Relaxed structures from a DFT study of the etch step (*Si)Si(OH)3 + H2O(g) + NH3(g) → *SiH + NH3(g) + Si(OH)4(g) (H2O breaking the last Si-Si back bond, with NH3 as the proton's relay; once the site has reacted with 2 H2O) on Si(110), with one H on each top Si atom

They can include metastable forms, forms that only their symmetry keeps from distorting, and reference structures, such as a clean host or a free molecule. Many lattices were held, and may come from another functional. Learned potentials proposed many of the starting structures, and made any amorphous part.

A slab (33 H, 1 N, 4 O and 60 Si atoms), relaxed in r2SCAN+rVV10 with the first 24 atoms held:
98
Lattice="11.531 0 0 0 10.8715 0 0 0 27.5" pbc="T T F"
H 0 0.874 6
H 3.844 0.874 6
H 7.687 0.874 6
H 1.922 3.203 6
H 5.766 3.203 6
H 9.609 3.203 6
H 0 6.309 6
H 3.844 6.309 6
H 7.687 6.309 6
H 1.922 8.639 6
H 5.766 8.639 6
H 9.609 8.639 6
Si 0 0 7.214
Si 3.844 0 7.214
Si 7.687 0 7.214
Si 1.922 4.077 7.214
Si 5.766 4.077 7.214
Si 9.609 4.077 7.214
Si 0 5.436 7.214
Si 3.844 5.436 7.214
Si 7.687 5.436 7.214
Si 1.922 9.513 7.214
Si 5.766 9.513 7.214
Si 9.609 9.513 7.214
Si -0.001 1.39 9.097
Si 3.86 1.363 9.14
Si 7.67 1.368 9.128
Si 1.936 2.71 9.117
Si 9.595 2.711 9.112
Si 0.003 6.79 9.119
Si 3.855 6.781 9.123
Si 7.678 6.782 9.13
Si 1.931 8.149 9.116
Si 9.605 8.146 9.116
Si 5.765 8.155 9.124
Si 5.764 2.745 9.192
Si 0 0.055 11.005
Si 1.936 4.035 11.05
Si 9.601 4.041 11.04
Si 0.003 5.375 10.995
Si 3.848 5.396 11.026
Si 7.686 5.4 11.04
Si 5.759 9.536 11.027
Si 1.912 9.583 10.973
Si 9.62 9.575 10.978
Si 3.851 0.041 11.089
Si 7.677 0.024 11.053
Si 5.769 4.035 11.219
Si 11.523 6.781 12.841
Si 3.765 6.878 12.813
Si 7.741 6.869 12.85
Si 1.851 8.184 12.813
Si 9.661 8.18 12.83
Si 5.756 8.125 12.891
Si 7.681 1.328 13.026
Si 0.015 1.362 12.961
Si 1.948 2.704 13.002
Si 9.608 2.694 12.977
Si 3.866 1.325 13.095
Si 5.781 2.712 13.27
H 4.851 4.873 14.588
Si 9.67 4.118 14.837
H 6.655 4.93 14.786
Si 11.528 5.496 14.78
Si 3.611 5.66 14.76
Si 7.94 5.652 14.808
Si 1.871 9.395 14.786
Si 5.754 9.382 14.846
Si 9.685 9.415 14.795
Si 7.723 10.651 14.815
Si 0.018 10.821 14.833
Si 1.868 4.141 14.857
Si 3.804 10.673 14.916
Si 5.696 3.329 15.712
O 4.32 2.519 15.929
H 3.697 6.548 15.949
H 7.451 1.91 16.043
H 11.505 6.377 15.989
H 7.948 6.505 16.032
H 1.786 8.473 15.961
H 5.805 8.465 16.026
H 9.718 8.508 15.981
H 0.018 0.782 16.077
H 9.712 3.337 16.105
H 1.796 3.389 16.138
H 7.817 0.446 16.153
H 3.695 0.325 16.297
O 7.083 2.744 16.367
O 5.523 4.593 16.816
H 3.914 2.429 16.87
H 6.358 4.842 17.225
H 4.133 5.087 17.879
H 2.893 5.949 18.173
H 2.299 1.827 18.257
N 3.185 2.318 18.311
O 3.412 5.222 18.526
H 3.004 3.287 18.582
H 3.733 1.881 19.044
